Simulation summary

LiTl<sub>2</sub>SbO<sub>6</sub> in No. 146 by r2SCAN meta-GGA => electron density of states mass 0.26 m_e, effective density of conduction states at 300 K 3.4e+18 per cm³, distance to the next conduction band 2.55 eV, hole mass 3.4 m_e, hole density of states mass 7.9 m_e, effective density of valence states at 300 K 5.6e+20 per cm³
Ba<sub>2</sub>Au<sub>6</sub>ZnSn in No. 12 by r2SCAN meta-GGA => nearest neighbours (Au–Zn) 2.57 Å, nearest neighbours (Au–Sn) 2.73 Å, nearest neighbours (Ba–Au) 3.49 Å
Co<sub>4</sub>MnS<sub>8</sub> in No. 12 by r2SCAN meta-GGA => volume 15.6 Å³ per atom
Fr<sub>3</sub>CoF<sub>6</sub> in No. 2 by r²SCAN+U shifted to the HSE06 gap => refractive index at 589 nm (at 53° from c) 1.59, refractive index at 589 nm (at 35° from b) 1.60, refractive index at 589 nm (at 38° from c) 1.61
Pd2Pt3Cu in C2/c by r2SCAN meta-GGA => states at Fermi level with spin-orbit coupling 1.23 per eV per atom
Pb4SnS5 in I4/mmm by r²SCAN+rVV10 shifted to the HSE06 gap => refractive index at long wavelengths 4.11, electronic permittivity 16.9, refractive index at 589 nm 4.59, birefringence at long wavelengths 0.006, birefringence at 589 nm 0.007, onset of direct absorption at 1 per μm 0.42 eV
KNaP3 in Fmmm by r2SCAN meta-GGA => electron mass (along c) 0.20 m_e, electron mass (along a) 0.33 m_e, electron mass (along b) 2.5 m_e
Sc4FeZn in C2/c by r2SCAN meta-GGA => formation energy -0.09 eV per atom